* acetylacetone (enol) adsorbed on bare bixbyite Y2O3(111), adsorbed as the whole molecule, 0.52 per square nanometre: HSE06-D3//r2SCAN+rVV10 (remark: at best metastable, as a reacted form is lower in r2SCAN+rVV10) adsorption energy (negative if bound) -2.54 eV
* Zr(NEtMe)4 adsorbed on bare anatase TiO2(101), coverage 0.52 per nm², intact: HSE06-D3//r2SCAN+rVV10 (remark: not checked against measurements; partly dissociated, with a bond stretched by over 18%) adsorption energy (negative if bound) -3.51 eV
* HNMe2 adsorbed on Ge(100)-(2×1), with one Cl on each dimer atom, coverage 0.78 per nm², intact: r2SCAN+rVV10 (remark: not checked against measurements) adsorption energy (negative if bound) -0.56 eV
* aniline adsorbed on chlorinated monoclinic HfO2(-111), with 2.3 terminal Cl and 6.9 bridging Cl per nm², adsorbed as the whole molecule, 0.76 per square nanometre: RPBE-D3//r2SCAN+rVV10 (remark: not checked against measurements) adsorption energy (negative if bound) -0.61 eV
* Ta(NtBu)(NEt2)3 adsorbed on bare monoclinic ZrO2(-111), adsorbed as the whole molecule, 0.56 per square nanometre: r2SCAN+rVV10 (remark: not checked against measurements; at best metastable, as a reacted form is lower in r2SCAN+rVV10) adsorption energy (negative if bound) -2.90 eV
* ClF3 on β-Si3N4(0001) with 6.0 F and 6.0 NH per nm², adsorbed as the whole molecule, 0.67 per square nanometre: r2SCAN+rVV10 (remark: not checked against measurements) adsorption energy (negative if bound) -0.41 eV
* AlMe3 adsorbed on hydroxylated bixbyite In2O3(111), with 3.4 bridging OH per nm², coverage 0.56 per nm², intact: HSE06-D3//r2SCAN+rVV10 (remark: not checked against measurements; counts from the monomer, though the vapour can be largely dimers; at best metastable, as a reacted form is lower in r2SCAN+rVV10) adsorption energy (negative if bound) -2.24 eV
* pyridine adsorbed on α-quartz SiO2(0001) with 9.7 geminal silanols per nm², coverage 0.70 per nm², intact: RPA+rSE@PBEsol//r2SCAN+rVV10 (remark: the same calculation in CCSD(T)-corrected RPA+rSE missed its lab check) adsorption energy (negative if bound) -0.60 eV